According to MACE-MPA-0 (machine-learned potential), a neutral Y vacancy in AgYO2 (P63/mmc) (32-atom cell, from the pure elements) has a ΔE_f of 11.75 eV.
At the PBE level, the (010) surface of W2Ag (Fmmm) (6.6 Å film) shows a workfunction of 4.62 eV.